[hybrid DFT (HSE06)] Ca2Cu3, thin film exposing the (10-10) face, approx. thickness 11 Å, Sr instead of the outermost Ca: WF = 2.83 eV
[DFT (PBEsol)] tetragonal B2V3 (#127): E_f = -0.78 eV atom⁻¹; vs experiment: formation enthalpy = -303.76 kJ/mol (298 K)